Computed values

With MS1, we obtain for Sn<sub>3</sub>Si<sub>5</sub> (P-43m) a computed direct gap E<sub>g</sub>,dir of 1.056 eV.
With DFT (r2SCAN), we obtain for Ti<sub>2</sub>MoSi (P4<sub>2</sub>/mmc) (remark: doubtful) a phonon-limited basal-plane resistivity at 300 K of 99.89 μΩ-cm, a ρ<sub>c</sub> (phonon-limited, 300 K) of 92.17 μΩ-cm, an electron-phonon coupling strength λ of 1.030 and an electron mean free path (EMFP) at 300 K of 1.249 nm.
With DFT (r2SCAN), we obtain for NaGaH<sub>4</sub> (Cmcm) an E<sub>f</sub> of -0.16 eV per atom.
Calculations on palmierite-type Ba<sub>3</sub>Nb<sub>2</sub>O<sub>8</sub> (-3% biaxial strain parallel to (10-10)) with DSH yield a computed direct gap E<sub>g</sub>,dir of 7.746 eV.
With hybrid DFT (HSE06), we obtain for B<sub>2</sub>NP (R3m) (+4.5% biaxial strain parallel to (10-10)) a lattice constant c of 15.03 Å, a density of 2.958 g/cm^3, an average nearest-neighbour interatomic distance of 1.695 Å, a distance from boron to the closest atom in its first coordination shell of 1.624 Å, a maximum first-shell bond length around boron of 2.059 Å and an out-of-plane strain normal to (10-10) of -1.297 %.
Calculations on Sn<sub>3</sub>GeSi (R3m) (+5.4% shear, axes [1-100] and [0001]) with DFT (r2SCAN) yield a min. optical phonon freq. at Γ (imag. as negative) of 30.14 cm⁻¹.
Calculations on InGa<sub>3</sub>P<sub>2</sub>Sb<sub>2</sub> (Pm) with DFT (r2SCAN) yield an a-axis lattice constant of 6.808 Å, a length of lattice vector b of 4.133 Å, a lattice constant c of 7.287 Å, a density of 5.097 g/cm^3, an average nearest-neighbour interatomic distance of 2.480 Å and a β (conventional cell) of 90.34 deg.
Calculations on Ag<sub>2</sub>TaAsO<sub>6</sub> (P-1) with DFT (PBEsol) yield an average high-frequency dielectric constant of 4.573 and a static refractive index n(0) averaged over directions of 2.139.